Calculated properties

scheelite-type CaMoO4 [I41/a] was studied in DFT (r2SCAN), where its bulk modulus equals 85 GPa. As measured, CaMoO4 (I41/a) has a bulk modulus of 83 GPa. Within DFT (r2SCAN), AgZn3InS5 [P1] is found to have a formation energy of -0.81 eV/atom. A (101)-oriented surface of orthorhombic LaYO3 (lanthanum yttrium oxide) [#73] was studied in DFT (r2SCAN), where its surface energy equals 1.07 J/m2. monoclinic Ca3Al2P4 (calcium aluminum phosphide) [#15] was studied in r²SCAN+rVV10, where its shear modulus equals 41 GPa and its Young's modulus equals 100 GPa. Ti5Al2C3 MAX phase was studied in DFT (r2SCAN), where its surface energy of the lowest termination of the easiest face equals 1.83 J/m² and its work function of the lowest termination of the easiest face equals 4.25 eV. Sr3PtP4 [Immm] was studied in DFT (r2SCAN) (remark: with spin-orbit coupling), where its energy above competing phases equals 51 meV/atom. Within r²SCAN+U, monoclinic Mn2VSbO6 [#14] is found to have a volume of 10.8 Å³/atom. orthorhombic Ti-Ta-Sn compound Ti2TaSn [#63] was studied in DFT (r2SCAN), where its volume equals 17.9 Å³/atom. A (112)-oriented surface of AgReO4 scheelite was studied in DFT (r2SCAN), where its ionization energy equals 7.34 eV. The (40-1) surface of La3O3Se [C2/m] was studied in DFT (r2SCAN), where its surface energy equals 0.67 J/m2. Within DFT (r2SCAN), a (01-18)-oriented surface of calcite-type GaBO3 is found to have a surface energy of 1.15 J/m2. Within r²SCAN+U ΔSCF, scaled to measurement, trigonal SrMg2P2 (strontium magnesium phosphide) [#164] is found to have an estimated energy of Ce³⁺'s lowest 4f-5d absorption of 2.20 eV. Within DFT (r2SCAN), rhombohedral LiSr3RuO6 (lithium strontium ruthenium oxide) [#167] is found to have a net magnetic moment of 0.00 μB/atom. Within DFT (r2SCAN), a (101)-oriented surface of tetragonal CaCu2O4 (calcium copper oxide) [#88] (remark: may be polar) is found to have a surface energy of 1.60 J/m2. Within r²SCAN, quasi-harmonic to first order, LiNbO3-type ZnSnO3 [R3c] is found to have a mean linear thermal expansion at 300 K by r2SCAN of 7.3 10⁻⁶/K, a mean linear thermal expansion from 300 to 1000 K by r2SCAN of 8.7 10⁻⁶/K, a mean Grüneisen parameter at 300 K by r2SCAN of 1.44, a thermal pressure coefficient at 300 K by r2SCAN of 4.12 MPa/K, a thermal expansion along a at 300 K by r2SCAN of 6.6 10⁻⁶/K and a thermal expansion along b at 300 K by r2SCAN of 6.6 10⁻⁶/K. Ca12Fe8Zr7SnSi4O48 [P-1] was studied in r²SCAN+U, where its density equals 4.24 g/cm³ and its energy above competing phases equals -2 meV/atom. Within DFT (r2SCAN), orthorhombic Sc2Te (scandium telluride) [#62] is found to have a bulk modulus of 73 GPa. Within r²SCANh, monoclinic Lu8Bi7TaO32 (lutetium bismuth tantalum oxide) [#5] is found to have a formation energy of -2.33 eV/atom. A (111)-oriented surface of tetragonal Os-Ga compound OsGa3 [#136] was studied in r²SCAN+rVV10 (remark: may be polar), where its surface energy equals 1.68 J/m2. Mg4Ni5Sb4 [R3m] was studied in DFT (PBEsol), where its shear modulus equals 49 GPa and its Young's modulus equals 127 GPa. Within r²SCAN+rVV10, monoclinic Ca8Mn15SnSb16 (calcium manganese tin antimonide) [#8] is found to have a volume of 26.3 Å³/atom. An O interstitial in tetragonal AgIn3P2Te2 [#115] was studied in r²SCAN+rVV10, where its binding energy of one added O atom equals 1.71 eV, its volume that one added O atom takes up equals 12.6 Å³ and its change of the cell's net moment with one O atom added equals 0.00 μB. Tb3Co2Ge4 [C2/m] was studied in DFT (r2SCAN), where its shear modulus equals 60 GPa and its Young's modulus equals 150 GPa. cubic Tl3NbTe4 (thallium niobium telluride) [#217] was studied in r²SCAN+rVV10, where its shear modulus equals 7 GPa and its Young's modulus equals 20 GPa. Within DFT (r2SCAN), a (0001)-oriented surface of β-DyAl3 is found to have a work function of 4.04 eV. Within DFT (r2SCAN), Cd2Si2As3P [C2] is found to have a formation energy of -0.22 eV/atom. orthorhombic Y-Cu compound YCu2 [#74] was studied in DFT (r2SCAN), where its net magnetic moment equals 0.00 μB/atom. A B interstitial in rhombohedral Ti2CN [#166] was studied in DFT (r2SCAN), where its binding energy of one added B atom equals -2.74 eV, its volume that one added B atom takes up equals 8.1 Å³ and its change of the cell's net moment with one B atom added equals 0.00 μB. NiSiO3 [R-3] was studied in r²SCAN+U+rVV10, where its shear modulus equals 134 GPa and its Young's modulus equals 340 GPa. monoclinic TbGeO3Cl [#12] was studied in DFT (r2SCAN), where its volume equals 14.6 Å³/atom. Within DFT (r2SCAN), tetragonal Ti2VSi2 (titanium vanadium silicide) [#127] is found to have a shear modulus of 117 GPa and a Young's modulus of 281 GPa. cubic Sr26LuO27 (strontium lutetium oxide) [#225] was studied in r²SCAN0, where its calculated band gap equals 0.00 eV.